DFT (r2SCAN) predicts that CaYCo4 (space group F-43m) has an interband ε2 (0.5 eV) of 30, an interband ε2 (0.75 eV) of 45, an interband ε2 (1 eV) of 56, an interband ε2 (1.25 eV) of 47, an interband ε2 (1.5 eV) of 31 and an interband ε2 (2 eV) of 20.
r2SCAN+rVV10 predicts that C4H6N2O (space group C2/c) has an energy above hull of 193 meV/atom, a cohesive energy of 4.64 eV/atom and a density of 1.44 g/cm³.
DFT (r2SCAN) predicts that UHfN2 (space group R-3m) has a mean Bader charge (U) of 1.50 e, a mean Bader charge (Hf) of 2.19 e and a mean Bader charge (N) of -1.84 e.
DFT (r2SCAN) predicts that Zr2Co3Zn (space group R-3m) has a width of hyperbolic range of 0.00 eV and a mean interband ε2 from 800 to 2500 nm of 44.
DFT (r2SCAN) gives BaCaLa (space group P4/nmm) an electrons per atom (filled shells, Ba 5p) of 6.0, a band centre from the Fermi level (filled shells, Ba 5p) of -14.56 eV, an electrons per atom (filled shells, La 5d) of 2.4, a band centre from the Fermi level (filled shells, La 5d) of -0.81 eV, an electrons per atom (filled shells, La 4f) of 0.1 and a band centre from the Fermi level (filled shells, La 4f) of -0.63 eV.
r2SCAN+U predicts that Co5(P2O7)4 (space group P-1) has a magnetic moment of 0.0 μB/atom.
DFT (r2SCAN) gives LaCuSeS (space group P21/c) a mean Bader basin volume (La) of 20.7 Å³, a mean Bader basin volume (Cu) of 13.8 Å³, a mean Bader basin volume (Se) of 27.4 Å³ and a mean Bader basin volume (S) of 25.1 Å³.
DFT (r2SCAN) gives Bi2IrO6 (space group P4_2/mnm) a magnetic moment of 0.0 μB/atom.
DFT (r2SCAN) gives LaNi4Cu8 (space group I4/mmm) an electrons per atom (filled shells, La 5d) of 2.5, a band centre from the Fermi level (filled shells, La 5d) of -3.22 eV, an electrons per atom (filled shells, La 4f) of 0.2, a band centre from the Fermi level (filled shells, La 4f) of -2.24 eV, an electrons per atom (filled shells, Ni 3d) of 8.9 and a band centre from the Fermi level (filled shells, Ni 3d) of -1.67 eV.
DFT (r2SCAN) predicts that CuHf4N3 (space group R-3m) has an interband ε2 (3 eV) of 5.1 and an interband ε2 (5 eV) of 5.3.
r2SCAN shifted to the HSE06 gap predicts that Li2MoO3(TeO3) (space group P2_1/c) has a refractive index at long wavelengths of 2.08, an electronic permittivity of 4.33, a refractive index at 589 nm of 2.15, a birefringence at long wavelengths of 0.187, a birefringence at 589 nm of 0.216 and a Abbe number of 23.
r2SCAN+rVV10 predicts that RhIrTe4 (space group P2/m) has a states at Fermi level with spin-orbit coupling of 0.54 per eV per atom.